First-principles data

Within DFT (r2SCAN), cubic PtAl2 (space group Fm-3m) (fluorite structure, (001)[100] shear, other stress components relaxed) (remark: past the first instability in r2SCAN) is found to have an Al–Al distance for the most elongated Al–Al neighbor pair under 8.8% shear strain of 3.192 Å.
Within ωB97M-V//ωB97X-D3(BJ), the gas-phase dissociative electron attachment e⁻ + BMe2(dmp) → BMe2⁻ + dmp (dmp: 3-dimethylaminopropyl) (remark: not checked against measurements) is found to have a thermochemical threshold at 0 K of 4.92 eV.
the gas-phase oxidative addition of HBr to Mo(CO)5 to form MoHBr(CO)5 was studied in ωB97M-V//ωB97X-D3(BJ) (remark: this method missed its lab check on activation energies; part of the path wasn't followed, so the barrier may be higher), where its ΔHTS (298 K, singlet, step 2 of 2, vs. separated reactants) equals -40.6 kJ mol⁻¹.
the reaction Ru(acac)2* → Ru(acac)* + acac* on Al/Ru-terminated RuAl(110) (acac: acetylacetonate) was studied in rev-vdW-DF2 (remark: this method missed its lab check; a much lower path may exist; DFT didn't follow the whole path), where its transition-state energy relative to the adsorbed reactant equals 1.73 eV.
Within r²SCAN-D4/SMD//B3LYP-D4, SiH3–GeH3 + H2O (aqueous Si–Ge cleavage assisted by NH3, SiGe cluster model) (3 added explicit waters, c(etchant) = 1 mol/L, associative path instead of the lowest path located) (remark: this method missed its lab check; ωB97M-V's barriers for Ge and SiGe are far above those from measured etch rates) is found to have a free energy of activation ΔG_act (25 °C, max. rise from reactants or any prior minimum) of 70.4 kJ mol⁻¹.
One H2 molecule in ZnSnO3 in non-crystalline form (transition-state structure in one cell's limiting constriction, whose centre lies 1.38 Å from the nearest atom of the undistorted network, shortest contact 1.87 Å from guest H to host Zn) was studied in r²SCAN+rVV10 (remark: a learned potential made the glass; bonds of the glass change; for the intact gas, which may also react with the glass; the gas reacts beyond the saddle; the energy may include a settling of the glass), where its net Bader charge on the molecule equals 0.04 e, its bond length of the molecule equals 0.762 Å, its largest single-atom displacement of the glass network equals 1.05 Å and its glass-network distortion energy ΔE_dist equals 1.02 eV.
A substitutional bromine impurity at the nitrogen site in orthorhombic Si2CN4 (space group Aea2) (site 8b, first coordination shell 1 × C, average site–C distance 1.21 Å) was studied in r²SCAN with HSE06 band edges, where its ZPL energy for electron capture by the +2 charge state equals 5.17 eV, its Franck–Condon shift for electron capture at charge +2 equals 3.16 eV, its average phonon energy ⟨ħω⟩ for electron trapping at a defect of charge +2 equals 59 meV, its classical barrier height Eb for radiationless electron capture at defect charge +2 equals 0.32 eV and its emission bandwidth at 300 K for electron capture by a center of charge +2 equals 1.13 eV.
gaseous Cr(C7H5N)2 (C7H5N has SMILES N#Cc1ccccc1) (from the crystal structure (P21/c, Z = 4, primitive cell)) was studied in r²SCAN on an unrelaxed geometry taken from a crystal, where its ΔE(S = 0 → S = 1) equals 124 kJ mol⁻¹ and its ΔE(S = 0 → S = 2) equals 335 kJ mol⁻¹.